According to HSE06, a BaPd$_8$P$_2$(0 0 1) slab (No. 12) (7.5 Å slab) (remark: doubtful: it includes the strain energy of another functional's geometry) has an E$_{surf}$ of 1.07 J/m².